Computed values

| crystal | symmetry | case | theory | remark | result |
|---|---|---|---|---|---|
| amorphous SiO2 surface with an OH density of 4.1 nm⁻² | - | reaction O-[C4H12NSi]* + Ru(acac)3 → O-Ru(acac)2* + [C4H12NSi]acac (Ru(acac)3 = tris(acetylacetonato)ruthenium) at a full inhibitor layer of bis(dimethylamino)dimethylsilane (bound by SiMe2(NMe2)2 + H* → SiC4H12N* + C2H7N; 2.1 per nm²), less one molecule per cell,, 1.45 nm² cell, gas at 10 Pa | transition-state theory on r²SCAN+rVV10 | not checked against measurements; one patch of a glass that a learned potential made; the reference layer relaxed to a lower form; the slab has a lower form; with estimated vibrations | log10 of the prefactor of the reaction from the adsorbed state in s⁻¹ at 250 °C 10.6; log10 of the rate constant from the adsorbed state in s⁻¹ at 250 °C -22.7 |
| AlN | - | K diffusing interstitially, path: the lowest for long-range travel within one plane, charge +1 | HSE06 | depends on the cell's size; not checked against measurements | activation energy for migration 1.09 eV |
| the aqueous cleavage of the P-O bond of PO(OH)2-OSi(OH)3 (a cluster model of phosphosilicate glass) by H3PO4 | - | 3 further explicit waters, etchant at 1 mol/L, direct path with no adduct | LC-ωPBE-D3(BJ)/SMD//B3LYP-D4 | this method missed its lab check; the change with temperature is unreliable | common logarithm of the transition-state theory (TST) rate per bond per second in 1 molar etchant at 80 °C -10.5; common logarithm of the transition-state theory (TST) rate per bond per second in 1 molar etchant at 160 °C -8.2 |
| amorphous In-Ga-Zn oxide (In:Ga:Zn = 3:1:2) | - | In atom (bonded to 5 O; to 6 O without the defect; 2.46 Å from the defect) at an O vacancy holding one H (charge +1; as H on metal; the missing O was bonded to 3 In and 1 Zn; nearest metals Zn at 1.7 Å, In at 2.2 Å, In at 2.5 Å, In at 2.6 Å and In at 3.4 Å) | HSE06 on r²SCAN geometries | such values missed their lab check, which had only other elements; a learned potential made the glass; includes a lasting rearrangement of the glass | indium-115 quadrupolar coupling C_Q 209 MHz |
| bare W(110) versus amorphous Si3N4 with 4.3 NH2 and 4.3 NH per nm² | - | initial uptake of Si2Cl6 with no inhibitor, precursor at 10 Pa | transition-state theory on optB88-vdW//r²SCAN+rVV10 (no better than guessing on published processes) | r2SCAN+rVV10 missed its lab check on sticking probabilities; first steps on ideal surfaces, not a film's selectivity; one patch of a glass that a learned potential made; the slab has a lower form; this approach missed its lab check on selectivity | lg of the substrate-to-substrate uptake rate ratio, W(110) divided by Si3N4, T = 250 °C 0.5; lg of the substrate-to-substrate uptake rate ratio, W(110) divided by Si3N4, T = 400 °C 0.9; lg of the substrate-to-substrate uptake rate ratio, W(110) divided by Si3N4, T = 550 °C 1.0 |
| C dangling bond with three Si neighbors and an added F atom near the polar 4H-SiC/SiO2 interface | - | 0.9 Å into the 4H-SiC from interface 2, the C face, (000-1), of 4H-SiC against SiO2 | r²SCAN | one site in one model; shallow levels aren't counted; a lower structure may be missing | stable charge state across the 4H-SiC band gap 0.00 e |
| one Ti atom on free-standing graphene with a single C vacancy, at 2% biaxial tension | - | where it lands | r²SCAN+rVV10 | this method missed its lab check | absolute out-of-plane displacement from the sheet mid-plane 1.20 Å |
| HF-assisted B–F bond hydrolysis in aqueous [B(OH)F2-F]⁻ | - | 3 further explicit waters, etchant at 1 mol/L, dissociative path | LC-ωPBE-D3(BJ)/SMD//B3LYP-D4 | this method missed its lab check; rough, as its top isn't a saddle | Gibbs free energy barrier at 25 °C (largest rise from the reactants or any preceding minimum) 91.4 kJ/mol; common logarithm of the transition-state theory (TST) rate per bond per second in 1 molar etchant at 25 °C -3.2 |
| one sodium atom on an unsupported, defect-free hexagonal bilayer of SiO2 | - | - | rev-vdW-DF2 on r²SCAN+rVV10 geometries | the same calculation in r2SCAN+rVV10 missed its lab check | depth of the deepest binding site below the free-atom energy (positive if bound) 0.33 eV; energy of the transition state for crossing the sheet, with the free atom as zero 0.42 eV |
| GaN | P6_3mc, #186 | wurtzite structure, in uniaxial strain normal to (11-20), lateral lattice held | GGA-PBEsol | - | Cauchy stress at 1.2% tensile strain 4.04 GPa; Cauchy stress at 3% tensile strain 9.66 GPa; Cauchy stress at 6% tensile strain 17.9 GPa; Cauchy stress at 9% tensile strain 24.7 GPa; Cauchy stress at 12% tensile strain 30.1 GPa; Cauchy stress at 15% tensile strain 34.2 GPa |
| Al7ScN8 | Cm, #8 | Co incorporated on the Al sublattice (CoAl), an ordered alloy, on the 2a site with 4 N neighbours at a mean 1.91 Å | HSE06 | this method missed its lab check on levels | FWHM at 300 K of the luminescence from electron capture by a centre of charge 0 0.58 eV |
| hydroxyl-covered (0001) face of alpha-Al2O3 bearing 15.3 bridged OH groups per square nanometre | - | C atom (in C7H9Ru; bonded to 2 H and 2 C) of the adsorbed product of the step O-H* + Ru(EtCp)2 → O-Ru(EtCp)* + EtCpH, coverage 0.73 per nm² | r²SCAN ΔSCF on r²SCAN+rVV10 geometries | its lab check passed, but had no case like this; the product may have lower forms | binding energy E_b of the carbon 1s level with respect to the vacuum level of the surface without adsorbates (calibrated to one measured line) 289.42 eV |
| gaseous YMe2 | - | name: dimethylyttrium | ωB97M-V//ωB97X-D3(BJ) | - | Y 5s character of the added electron's orbital in the geometry-optimised anion 61 %; Y 4d character of the added electron's orbital in the geometry-optimised anion 16 %; contribution from outside the free atoms' occupied shells to the extra electron's orbital in the optimised anion 18 %; root-mean-square (RMS) radius of the orbital occupied by the extra electron in the geometry-optimized anion 2.7 Å |
| amorphous SiO2 with one OH group to six Si (modelled as Si36O75H6) | - | one HF molecule, at one cell's lowest site, centred 1.65 Å from the nearest atom of the undisturbed glass, closest contact H to O 1.55 Å, at rest | r²SCAN+rVV10 | the glass is a bond-switching model | harmonic vibrational frequency of the guest's highest mode with the glass atoms frozen 3130 cm^-1; 2nd highest guest harmonic frequency in the frozen-host approximation 950 cm^-1; harmonic vibrational frequency of the guest's 3rd highest mode with the glass atoms frozen 820 cm^-1; rigid-host harmonic frequency ω of guest mode 4 (in descending order of frequency) 240 cm^-1; rigid-host harmonic frequency ω of guest mode 5 (in descending order of frequency) 190 cm^-1; rigid-host harmonic frequency ω of guest mode 6 (in descending order of frequency) 100 cm^-1 |
| loss of a C atom from COH* to the Al-terminated Al3Ti(110) surface, leaving OH* + C* | - | - | RPBE//rev-vdW-DF2 | - | forward barrier E_a,fwd, referenced to the adsorbed reactant 0.50 eV |
| P42/nmc Hf0.5Zr0.5O2 containing 6.25 cation% Y, compensating O vacancies on 1.56% and further uncompensated O vacancies on 3.12% of the O sites | - | stress-free, one quasi-random Hf15Zr15Y2O61 cell | HSE06 on r²SCAN+rVV10 geometries | the same calculation in r2SCAN+rVV10 missed its lab check | relative energy with respect to the ferroelectric Pca2_1 phase 6.6 meV per formula unit |
| gaseous HfCl3 | - | name: hafnium trichloride | CCSD(T)//ωB97X-D3(BJ) | not checked against measurements | ionization energy without geometry relaxation 8.01 eV; adiabatic ionization energy 7.80 eV; EA_vert 1.40 eV; AEA 1.45 eV; anion vertical detachment energy 1.53 eV |
| F-transfer step from adsorbed CHC(O)CF2O to the Cu(111) surface, CHC(O)CF2O* → CHC(O)CFO* + F* | - | - | r²SCAN+rVV10//rev-vdW-DF2 | the same calculation in rev-vdW-DF2 missed its lab check | forward barrier E_a,fwd, referenced to the adsorbed reactant 0.17 eV |
| H-covered Si(001)-2×1 | - | reaction H* + H* → H2(g) (recombinative desorption) at neighbouring atoms of two dimers in one row (Si-H and Sn-H), 2.36 nm² cell | rev-vdW-DF2//r²SCAN+rVV10 | r2SCAN+rVV10 missed its lab check on barriers | forward reaction barrier, E_a,fwd 1.34 eV; reverse activation energy from the adsorbed products 0.07 eV; ΔE‡_overall, largest rise from any state to a subsequent one, desorption step included 1.35 eV |
| the gas-phase dissociative ionization e⁻ + YH(vinyl)2 → Y(vinyl)2 + H⁺ + 2 e⁻ | - | - | CCSD(T)//ωB97X-D3(BJ) | not checked against measurements | thermochemical onset at 0 K 16.71 eV |
| gas-phase reaction GaH2(NEt2) → GaH2 + NEt2 | - | - | ωB97M-V//PBE0-D3(BJ) | not checked against measurements | enthalpy of bond dissociation at 298 K 328.0 kJ/mol; reaction Gibbs energy, Δ_rG, at T = 298 K and p = 1 bar 276 kJ/mol; reaction Gibbs energy, Δ_rG, at T = 500 K and p = 1 bar 241 kJ/mol; reaction Gibbs energy, Δ_rG, at T = 700 K and p = 1 bar 206 kJ/mol |
| isolated Ge⁰–Cd⁰ atom pair | - | lowest electronic state found | scalar-relativistic r²SCAN | - | HOMO eigenvalue at an interatomic distance of 0.3 Å -4.62 eV; HOMO eigenvalue at an interatomic distance of 0.4 Å -4.06 eV; HOMO eigenvalue at an interatomic distance of 0.45 Å -6.62 eV; HOMO eigenvalue at an interatomic distance of 0.5 Å -6.79 eV; HOMO eigenvalue at an interatomic distance of 0.6 Å -6.11 eV; HOMO eigenvalue at an interatomic distance of 0.7 Å -6.51 eV |
| free-standing ZrO2 slab (parent phase: polar orthorhombic Pca21, orientation: (101), cation layers: 8) | - | polar axis c, at -1.5% biaxial strain, bare, faces named by its polarization as cut | LDA on r²SCAN+rVV10 geometries | not checked against measurements | E_rel of the parent bulk at equal strain (ref. unstrained bulk m-phase, P21/c) 35.7 meV per cation |
| amorphous SiOCN with 11 at.% H (Si40O40N18C10H14 model) | - | reaction Si-N + H2O → Si-OH + H-N of one molecule with one Si-N bond, at one 1.75 Å bond picked for a low product, with the attacked Si bonded to 2 O and 2 N, and the leaving N to 3 Si at angles of 125° and 126° to the bond | r²SCAN+rVV10 | this method missed its lab check on reaction energies; the glass is a bond-switching model | reaction energy ΔE referenced to the isolated molecule and the bare glass, negative if favorable -1.59 eV |
| gas-phase reaction Hf(nPr)(NMe2)3 → HfH(NMe2)3 + propene | - | - | ωB97M(2)//PBE0-D3(BJ) | not checked against measurements | reaction enthalpy change, ΔH_rxn (298 K) 109.4 kJ/mol |
| tetragonal (P42/nmc) HfO2 with Ca on 3.12% of the cation sites and Nb on 6.25% of the cation sites | - | stress-free, one quasi-random Hf29Nb2CaO64 cell | HSE06 | not checked against measurements; the tetragonal cell is distorted, and is tetragonal only on average | calculated bandgap (counting any defect levels) 4.96 eV |
| clean (110)-oriented RuAl surface | - | surface Ru atom (bonded to 6 Al and 4 Ru, and to 2 Cl of the adsorbate; 0.2 Å above the adsorbate-free surface's top heavy atom) beside reacted WCl6 (split into Cl4W (on Al and Ru) and 2 × Cl (on Al and Ru)), coverage 1.00 per nm² | r²SCAN ΔSCF on r²SCAN+rVV10 geometries | its lab check passed, but had no case like this; other products may be lower | ΔE_B(Ru 3d5/2) relative to the substrate line 0.21 eV; Ru 3d5/2 BE shift from the substrate line (initial-state part only) 0.38 eV; relaxation contribution to the Ru 3d5/2 chemical shift with respect to the substrate peak -0.17 eV |
| an isolated pair of neutral Be and K atoms | - | lowest electronic state found, spin-unrestricted | scalar-relativistic r²SCAN | - | expectation value of S² at a separation of 2.2 Å 0.77; expectation value of S² at a separation of 2.4 Å 0.76; expectation value of S² at a separation of 2.6 Å 0.77; expectation value of S² at a separation of 2.8 Å 0.77; expectation value of S² at a separation of 3 Å 0.78 |
| Pt2B | P6_3/mmc, #194 | r2SCAN structure | LAK + Boltzmann transport with a constant mean free path | not checked against measurements; the lattice has imaginary phonons at 295 K in one or more functionals | transverse ordinary magnetoresistance Δρ/ρ_0 (three-axis mean, B × mean free path = 100 T·nm) 0.91 %; transverse ordinary magnetoresistance Δρ/ρ_0 (three-axis mean, B × mean free path = 1000 T·nm) 27 %; orbital Δρ/ρ (B ∥ I, three-axis average, Bℓ = 100 T nm) 0.36 %; orbital Δρ/ρ (B ∥ I, three-axis average, Bℓ = 1000 T nm) 8.7 % |
| (2×2)-O_hcp/Ru(0001) at θ_O = 0.25 | - | N atom (bonded to 2 C and Si) of intact adsorbed SiMe3(NEt2), coverage 0.99 per nm² | RPBE ΔSCF on r²SCAN+rVV10 geometries | its lab check passed, but had no case like this; the hole is probably overscreened in this small cell | N 1s BE (vs. E_F, one-point calibration to experiment) 398.08 eV |
| C54-TiSi2 | - | Ta incorporated on the Ti sublattice next to a Ti vacancy (TaTi–VTi), in the lowest form on its migration path | r²SCAN | a rival form or path lies close; not checked against measurements | defect relaxation volume -2.3 Å^3 |
| clean Mo(110) | - | reaction MoO2Cl2 → MoO2Cl* + Cl* at a full inhibitor layer of (diethylamino)trimethylsilane (bound by SiMe3(NEt2) → C4H10N* + SiC3H9*; 1.3 per nm²), less one molecule per cell,, 1.54 nm² cell | optB88-vdW//r²SCAN+rVV10 | not checked against measurements | E(adsorbed products) − E(separated reactants) -5.23 eV |